Q: What does a search for surface states (r2SCAN+rVV10) give for luzonite Ga3AlAs4 (space group P-43m)?
A: The computed semilocal surface band gap is 1.19 eV.